{"formula": "AlBAs₂", "sg": "R3m", "case": "(112̄0) facet, slab thickness = 9.2 Å", "xc": "DFT (LDA)", "remark": "doubtful: it includes the strain energy of another functional's geometry", "E_surf [J m⁻²]": 0.73}
{"formula": "Co₄HfAs₂", "sg": "P4₂/mnm", "case": "gallium substituting for arsenic (Ga_As), 1 out of 8", "xc": "DFT-PBEsol", "substitutional energy [eV]": 0.64}
{"formula": "VTiSi₄", "sg": "C2/m", "case": "(001) facet, slab thickness = 21.2 Å", "xc": "GAM", "theoretical band gap E_g [eV]": 0.00}
{"formula": "ordered PuSe₀.₅S₀.₅", "sg": "P4/mmm", "xc": "DFT-r2SCAN", "net magnetization [μB per atom]": 2.87}
{"formula": "ZrTi3Pd12", "sg": "P4/mmm", "case": "neutral Pd vacancy (site 2 of 5), 32-atom cell, from the pure elements", "xc": "DFT-r2SCAN", "formation energy [eV]": 2.26}
{"formula": "Sc4Pd2Al", "sg": "R-3m", "case": "(0001) surface, 22.0 Å film", "xc": "WC", "density of states within about 0.2 eV of the Fermi energy [states/eV per atom]": 0.764}
{"formula": "Mg2Cd3SeTe4", "sg": "R3m", "xc": "MACE-MPA-0 (machine-learned potential)", "remark": "without LO-TO splitting", "highest optical phonon frequency at Γ [1/cm]": 274}
{"formula": "Al₃CoRu₂", "sg": "P3̄m1", "case": "silver substituting for ruthenium (Ag_Ru), 1 out of 12", "xc": "DFT-HSE06", "density of states within about 0.4 eV of the Fermi energy [states/eV per atom]": 0.239}
{"formula": "Sn₂MnBa₃O₉", "sg": "P3̄m1", "xc": "DD-r²SCANH", "theoretical maximum gap around the Fermi energy [eV]": 2.117, "theoretical ε(lowest unoccupied) − ε(highest occupied) [eV]": 2.117, "highest spin moment of any atom [Bohr magnetons]": 2.936}
{"formula": "SnInPt₂Ba₂Ge₄", "sg": "P4mm", "xc": "DFT-HSE06", "theoretical band gap E_g [eV]": 0.00}
{"formula": "ZrSnBr₆", "sg": "C2/m", "xc": "DFT (LDA)", "remark": "doubtful", "electron effective mass m* [m₀]": 0.98}
{"formula": "Cu₂NiCo", "sg": "P3m1", "xc": "DFT-PBEsol", "formation energy from the elements [eV per atom]": 0.02}